Simulation summary

| Compound | Symmetry | Theory | Remark | Result | experimental value |
|---|---|---|---|---|---|
| MnCoPd3Fe3 | P-4m2, #115 | SevenNet-l3i5 (machine-learned potential) | - | elastic stiffness constant C11 39.26 GPa; elastic stiffness constant C12 118.3 GPa; elastic stiffness constant C13 34.88 GPa; elastic stiffness constant C33 79.06 GPa; elastic stiffness constant C44 20.25 GPa | - |
| CdMg2Sb2 | P-3m1, #164 | MACE-MPA-0 (machine-learned potential) | - | elastic stiffness constant C11 51.55 GPa; elastic stiffness constant C12 38.45 GPa; elastic stiffness constant C13 26.40 GPa; elastic stiffness constant C33 59.25 GPa; elastic stiffness constant C44 4.20 GPa | - |
| GaInBN3 | P3m1, #156 | MACE-MPA-0 (machine-learned potential) | - | elastic stiffness constant C11 -369.8 GPa; elastic stiffness constant C12 726.9 GPa; elastic stiffness constant C13 87.91 GPa; elastic stiffness constant C33 389.1 GPa; elastic stiffness constant C44 35.92 GPa | - |
| InAgO | F-43m | DFT-PBE | - | elastic stiffness constant C11 106.0 GPa; elastic stiffness constant C12 58.43 GPa; elastic stiffness constant C44 -28.53 GPa | - |
| Ru | Im-3m | DFT-PBE | doubtful: the cell is unstable against strain in DFT | elastic stiffness constant C11 52.71 GPa; elastic stiffness constant C12 397.3 GPa; elastic stiffness constant C44 178.2 GPa | - |
| Re2Pt2SnSb | R3m, #160 | PET-OMat-S (machine-learned potential) | - | elastic stiffness constant C11 163.2 GPa; elastic stiffness constant C12 173.7 GPa; elastic stiffness constant C13 126.8 GPa; elastic stiffness constant C33 132.1 GPa; elastic stiffness constant C44 2.47 GPa | - |
| rock salt SnSe | Fm-3m, #225 | DFT-PBEsol | doubtful | elastic stiffness constant C11 148.8 GPa; elastic stiffness constant C12 10.73 GPa; ν (Hill average) 0.256; polycrystalline longitudinal elastic wave velocity vl 4.014 km/s | SnSe (Pnma): longitudinal speed of sound 2730 m/s (ultrasonic pulse echo); SnSe (α, Pnma): Poisson's ratio 0.22 |
| CdZnNBr | R3m, #160 | PET-OMat-S+D3(BJ) (machine-learned potential) | - | elastic stiffness constant C11 141.0 GPa; elastic stiffness constant C12 61.65 GPa; elastic stiffness constant C13 29.76 GPa; elastic stiffness constant C33 104.2 GPa; elastic stiffness constant C44 0.67 GPa | - |
| PtCoAl4 | I422, #97 | EAM (force field) | doubtful: it relaxed to a cell whose proportions differ from the given one's by over 8% | elastic stiffness constant C11 60.18 GPa; elastic stiffness constant C12 60.07 GPa; elastic stiffness constant C13 46.59 GPa; elastic stiffness constant C33 132.0 GPa; elastic stiffness constant C44 12.16 GPa | - |
| Cs2Zn3N2O | P6/mmm, #191 | SevenNet-l3i5 (machine-learned potential) | - | elastic stiffness constant C11 50.91 GPa; elastic stiffness constant C12 82.81 GPa; elastic stiffness constant C13 -1.63 GPa; elastic stiffness constant C33 21.67 GPa; elastic stiffness constant C44 1.93 GPa | - |
| Mg4As2S | P-6m2 | DFT-PBEsol | doubtful: the cell is unstable against strain in DFT | elastic stiffness constant C11 66.40 GPa; elastic stiffness constant C12 43.18 GPa; elastic stiffness constant C13 20.80 GPa; elastic stiffness constant C33 102.7 GPa; elastic stiffness constant C44 -17.56 GPa | - |
| Ba2CuS3 | P-6, #174 | SevenNet-0 (machine-learned potential) | - | elastic stiffness constant C11 29.87 GPa; elastic stiffness constant C12 36.98 GPa; elastic stiffness constant C13 8.47 GPa; elastic stiffness constant C33 37.81 GPa; elastic stiffness constant C44 4.34 GPa | - |